{"compound": "FeIr3", "space_group": "No. 194", "method": "r²SCAN", "nearest-neighbour bond length d(Fe–Ir) [angstrom]": 2.66}